Computed values

- heavily Lu-doped In₂O₃ (Ia-3) with 1.56% substitution on the In sublattice (4.8×10²⁰ cm⁻³), periodic array of neutral dopants, site beside 6 O, at the undoped r2SCAN lattice, site symmetry 2, no spin-orbit coupling: TASK on r2SCAN geometries (remark: not checked against measurements) computed EC − EV of the undoped host 2.666 eV
- InAlP₂ (P-4m2) containing 1.4×10²¹ Zn atoms/cm³ in place of 12.5% of the Al atoms, ordered alloy, periodic array of neutral dopants, at the undoped r2SCAN lattice, no spin-orbit coupling: LAK on r2SCAN geometries (remark: not checked against measurements) computed EC − EV of the undoped host 2.325 eV